Calculated properties

Crystal & Symmetry & Theory & Result \\
\hline
Rb$_{2}$LiVSe$_{4}$ & No. 70 & r²SCAN+rVV10 & m$_{h}$* along a 0.97 m0; hole eff. mass (b direction) 1.2 m0 \\
SrGe(PO$_{4}$)$_{2}$ & No. 12 & r²SCAN shifted to the HSE06 gap & zero-frequency electronic refractive index 1.65; high-frequency dielectric constant ε$_{∞}$ 2.74; n at 589 nm 1.67; double refraction at long wavelengths 0.035; Δn(589 nm) 0.037; Abbe number (ν$_{d}$) 76 \\
LaTi2Pt2 & I4/mmm & r²SCAN & absolute value of the nuclear quadrupole coupling constant of titanium 15.8 MHz; highest pure quadrupole resonance frequency of titanium 3.38 MHz \\
Pd$_{4}$Au$_{3}$Ge & No. 139 & r²SCAN & ε″ (interband, 3 eV) 10; ε″ (interband, 5 eV) 6.5 \\
Mn$_{2}$TiS$_{4}$ & No. 12 & r²SCAN & Mn 3d PDOS per atom integrated over occupied states 5.3; normalized first moment of the occupied Mn 3d projected density of states about the VBM -3.02 eV; Ti 3d PDOS per atom integrated over occupied states 2.6; normalized first moment of the occupied Ti 3d projected density of states about the VBM -3.19 eV; S 3p PDOS per atom integrated over occupied states 4.8; normalized first moment of the occupied S 3p projected density of states about the VBM -3.50 eV \\
CuScSe$_{2}$ & No. 10 & r²SCAN with spin–orbit coupling & split-off energy Δ$_{so}$ 0.25 eV; SOC-induced valence-band spin splitting 0.00 meV; spin-splitting parameter α of the valence band 0.00 eV Å; magnitude of the conduction-band spin splitting 0.00 meV; CB spin-splitting coefficient α 0.00 eV Å \\
Tl2HgThBr6 & R3 & r²SCAN+rVV10 & average volume per atom 41.0 Å3/atom \\
Tl$_{2}$ZnBr$_{3}$Cl & No. 11 & r²SCAN+rVV10 & n-type DOS effective mass 0.96 m0; effective density of states for electrons at room temperature 2.4e+19 cm^-3; gap to the next-higher conduction band 0.05 eV; m$_{h}$ 1.1 m0; DOS effective mass m*$_{DOS}$ (holes) 3.5 m0; effective DOS N$_{v}$ (T = 300 K) 1.7e+20 cm^-3 \\
Cu2ZnSi & R-3m & r²SCAN & lightness in the CIE L*a*b* color space 88; colour parameter a* 0.00; CIELAB b* 1; C* (CIELAB color) 1 \\
V$_{3}$O$_{5}$F & No. 10 & r²SCAN+U & d$_{NN}$(V–O) 1.75 Å; d$_{NN}$(V–F) 2.07 Å \\
Y(CO$_{3}$)(OH) & No. 19 & r²SCAN & m$_{h}$* along a 1.3 m0; hole eff. mass (b direction) 8.0 m0; hole effective mass along the c axis 17 m0 \\
DyTb3Li4Te8 & R-3m & r²SCAN+rVV10 & electron effective mass in the ab plane 0.36 m0; m$_{e}$*[001] 0.49 m0 \\